Simulation summary

We ran PET-MAD-S 1.6 (machine-learned potential) on In$_2$ZrCl$_6$ (C2/m) (remark: doubtful) and found that its formation energy per atom is -1.7 eV atom⁻¹. We ran GGA-PBEsol on Hf2TiPd2Ni2As4 (Pm) and found that its formation energy per atom is -0.8 eV atom⁻¹. We ran PET-OMat-S (machine-learned potential) on iron indium selenide (FeIn$_2$Se$_4$) (I$\bar{4}$2m) and found that its formation energy per atom is -0.4 eV atom⁻¹. We ran optB86b-vdW on KIn$_2$ClBr$_2$ (I4/mmm) (remark: doubtful: it includes the strain energy of another functional's geometry) and found that its formation energy per atom is -1.3 eV atom⁻¹. When W$_4$Ru$_3$Ir (Fmm2) is calculated with PET-OMAD-S (machine-learned potential), the formation energy per atom is 0.0 eV atom⁻¹. We ran mBEEF on Pb$_2$Sn$_2$MgCdSe$_6$ (C2) (remark: doubtful: it includes the strain energy of another functional's geometry) and found that its formation energy per atom is -0.6 eV atom⁻¹. We ran PET-MAD-S 1.6 (machine-learned potential) on Ba$_6$GaBiSb (P$\bar{6}$) and found that its formation energy per atom is -0.9 eV atom⁻¹. When MnCo3Ga2 (Cmmm) is calculated with HSE (remark: doubtful: it includes the strain energy of another functional's geometry), the formation energy per atom is -0.1 eV atom⁻¹.